1. MgTi<sub>5</sub>Ni<sub>6</sub> in C2/m, #12: GGA-PBEsol N(E) within ~0.4 eV of E<sub>F</sub> 1.052 states/eV per atom
2. Hf<sub>2</sub>ZrTiS<sub>8</sub> in P3m1, #156, neutral V<sub>S</sub> (site 6 of 8), 36-atom simulation cell: vdW-DF-C09 (remark: doubtful: the moment doesn't fit the electron count, so bands are partly filled on this k-mesh) net spin magnetic moment per cell 1.893 μB, maximum atom-resolved spin moment 0.552 μB
3. β-ZrSi in Cmcm, Zn substituting for Si, 1 in 12: HSE substitution energy E<sub>sub</sub> 0.9 eV
4. PdAgO<sub>2</sub> in P2/m, #10, neutral V<sub>Pd</sub> (6-fold site), 24-atom supercell, referenced to the pure elements: AM05 (remark: doubtful: it includes the strain energy of another functional's geometry) ΔE<sub>f</sub> 3.5 eV